First-principles data

| formula | space group | functional | mixing enthalpy with respect to Pmm2 InGaPAs and Pmm2 InAlPAs [meV per atom] | Voigt–Reuss–Hill shear modulus [GPa] | Hill-averaged Young's modulus [GPa] | ν (Hill average) | Vickers hardness (empirical model) [GPa] | longitudinal wave velocity of the polycrystalline aggregate [km/s] |
|---|---|---|---|---|---|---|---|---|
| GaAlIn2P2As2 | #42 | DFT-LDA | 0.952 | 38.01 | 97.07 | 0.277 | 5.740 | 5.090 |